Calculated properties

ordered W0.75Mo0.25Se0.5Te1.5 [Pm] was studied in rev-vdW-DF2, where its cell volume per atom equals 25 Å³ per atom.
Si2CGe [I-42d] ((001) biaxial strain, ε = +2%) was studied in GFN1-xTB (tight binding) (remark: doubtful), where its directionally averaged hole effective mass (harmonic mean) equals 0.617 m_e.